Simulation summary

Formula & Space group & Case & Method & Remark & Result \\
\hline
rhombohedral ordered In0.4Al0.6N & R3m & neutral V_Al (site 2 of 3), 40-atom supercell & r²SCAN+D3(BJ)-ATM & - & net μ_spin per cell 3 μ_B; maximum site-projected spin moment 0.554 μ_B \\
trigonal ZrNiAuAl & P-3m1 & (10-10) facet, 14.7 Å thick layer & r2SCAN meta-GGA & - & DOS within ~0.2 eV of E_F 0.588 states/eV per atom \\
HfNb2Ge & Cmcm & - & DFT (PBEsol) & - & θ_D from the mean sound velocity 320.6 K \\
monoclinic Sr5N2Se2 & C2/m & (110) facet, 9.2 Å thick layer & DFT-LDA & - & EA 3.2 eV \\
orthorhombic Au3Cu & Pmmn & - & r2SCAN meta-GGA & - & DOS within ~0.4 eV of E_F 0.281 states/eV per atom \\
cubic NpIn3 & Pm-3m & Zr_Np, substitution level 1/8 & r2SCAN meta-GGA & doubtful & substitution energy E_sub -1.4 eV \\
InGa2Al2N5 & Imm2 & - & r²SCAN+rVV10 & - & theoretical maximum bandgap in the neighbourhood of the Fermi energy 2.226 eV; theoretical energy separation between the highest filled and lowest empty states 2.226 eV \\
SrYAgSSe2 & Cmcm & (110) surface, 7.8 Å film & r2SCAN meta-GGA & - & EA 3.0 eV \\
α-HfSb2 & - & (010) facet, 3.7 Å thick layer & HSE06 hybrid DFT & - & DOS within ~0.2 eV of E_F 0.520 states/eV per atom \\
monoclinic Fe8Al2Si & C2/m & - & PET-OMat-S (machine-learned potential) & without LO-TO splitting & highest optical phonon frequency at Γ 360 1/cm \\
trigonal SrLaCu2As2 & P-3m1 & Ba_Sr, substitution level 1/4 & DFT (PBEsol) & - & DOS within ~0.4 eV of E_F 0.393 states/eV per atom \\
rhombohedral Sc4IrNi2 & R-3m & - & DFT-LDA & doubtful: it includes the strain energy of another functional's geometry & E_form -0.6 eV/atom \\
tetragonal Ta4Rh5 & I4/mmm & - & DFT (PBEsol) & - & volume 15 Å^3/atom \\
tetragonal Rh5AgIn4 & P4/mmm & (110) facet, 9.0 Å thick layer & DFT (PBEsol) & - & work function φ 4.7 eV \\
rhombohedral Ge2O3 & R-3 & - & HSE06 hybrid DFT & doubtful: it includes the strain energy of another functional's geometry & E_form -1.5 eV/atom \\
monoclinic SrAgCrTe3 & P21/m & (001) facet, 9.4 Å thick layer & HSEsol & - & net magnetization 0.5 μB/atom \\
tetragonal V6CrMo3Al2 & I4mm & - & SevenNet-l3i5 (machine-learned potential) & - & Hill shear modulus 51.03 GPa; E_VRH 140.5 GPa; highest zone-center phonon frequency of the computed cell 348.0 1/cm; alloy formation enthalpy from the P4/mmm parent compounds V3Cr2Al and V3Mo2Al 21.60 meV atom⁻¹; VRH Poisson's ratio 0.377; isotropic aggregate V_P 6.172 km s⁻¹ \\
orthorhombic Nb2WSi6 & C222 & neutral V_Nb, 36-atom host supercell, chemical potentials taken from the elemental phases & PET-MAD-S 1.6 (machine-learned potential) & - & formation enthalpy 3.8 eV \\
Al5P3As2 & Cm & (010) surface, 5.9 Å film & HSE06 hybrid DFT & - & theoretical direct band gap 1.192 eV \\
InGaAsSb & P2221 & (110) surface, 17.3 Å film & r²SCAN+rVV10+SOC & - & ionization potential 4.8 eV \\
monoclinic Ba3Al2Sn3 & P21/m & neutral V_Sn (3-fold site), 32-atom host supercell, chemical potentials taken from the elemental phases & HSE06 hybrid DFT & doubtful: it includes the strain energy of another functional's geometry & formation enthalpy 1.8 eV \\
orthorhombic InBi & Pmmn & - & vdW-DF-cx & - & DOS within ~0.2 eV of E_F 0.485 states/eV per atom; mean Fermi speed 9.824 10⁵ m/s \\
tetragonal BaPd2SnSb & P4/nmm & neutral V_Sb, 30-atom supercell & r2SCAN meta-GGA & - & average outward relaxation of the first-neighbor shell around the defect 0.413 Å; max. displacement of host atoms 0.472 Å \\
Mg2Sc3Ag & P4/mmm & neutral H interstitial, 24-atom cell & HSE12 & - & DOS within ~0.4 eV of E_F 0.546 states/eV per atom \\
SrBiSe2F & - & Ti_Bi in a sheet, substitution level 1/4 & r2SCAN meta-GGA & - & average distance from the dopant site to its nearest neighbor 2.338 Å \\
NdAsO4 & I41/a & - & PET-OMat-S (machine-learned potential) & - & volume 13 Å^3/atom \\
tetragonal Ba4ZnAl & P4/mmm & neutral Ar_i, 24-atom supercell & HSEsol & - & DOS within ~0.4 eV of E_F 0.727 states/eV per atom \\
Pt2Au & - & (0001) film, about 14 Å thick ({111} on the underlying cubic axes), with Ni for the outermost Pt & r²SCAN+SOC & - & DOS within ~0.2 eV of E_F 0.960 states/eV per atom; maximum site-projected spin moment 0.901 μ_B; maximum absolute site-resolved orbital moment m_orb 0.056 μ_B \\
trigonal Ti2CuAl3 & P3m1 & Pb_Al (site 2 of 3), with 16.7% lead & r²SCAN-L & - & DOS within ~0.4 eV of E_F 0.776 states/eV per atom \\
BaGeO3 & P212121 & (100) surface, 4.6 Å film & SevenNet-l3i5 (machine-learned potential) & - & surface energy σ 0.5 J m⁻² \\
rhombohedral ordered Mg0.5Zn0.5In2O4 & R3m & neutral O_i, 28-atom supercell & r²SCANh & - & theoretical maximum bandgap in the neighbourhood of the Fermi energy 1.832 eV; theoretical energy separation between the highest filled and lowest empty states 1.832 eV \\
Ta3NbV2C6 & P4mm & Zr substituting for V (site 1 of 2), 1 in 8 & r2SCAN meta-GGA & - & DOS within ~0.4 eV of E_F 0.384 states/eV per atom \\